{"formula": "monoclinic hafnia", "sg": "P21/c", "case": "tungsten dopant on a hafnium site complexed with a lanthanum dopant on a hafnium site, charge -1, spin 1, about C1 symmetry, nucleus: Hf with 7 O at 1.98 to 2.35 Å, 3.46 Å from the atom with the most spin", "xc": "PBEsol on HSE06 geometries", "spin density integrated over the atom's Voronoi cell [electrons]": 0.021}
{"formula": "4H-silicon carbide", "case": "nitrogen dopant on a carbon site complexed with a chlorine dopant on a carbon site, 4H polytype, charge +1, spin 1/2, on the hexagonal site of C and the hexagonal site of C, about C1 symmetry, nucleus: Si with 3 C at 1.83 Å, 1 Cl at 2.43 Å and 2 Si at 2.64 Å, with the most spin", "xc": "r²SCAN on HSE06 geometries", "spin density integrated over the atom's Voronoi cell [electrons]": 0.308}